Computed values

calcium nickel osmium oxide Ca₂NiOsO₆ in P2₁/c / r²SCAN / bulk modulus 160 GPa
magnesium gallium tin nitride MgGa₂SnN₄ in Pmn2₁ / r²SCAN / bulk modulus 162 GPa
strontium vanadium oxide SrV₄O₈ in C2/m / HSE / calculated bandgap 1.95 eV
gallium aluminum nitride Ga₂AlN₃ in Cmc2₁ / r²SCAN / formation enthalpy -0.98 eV/atom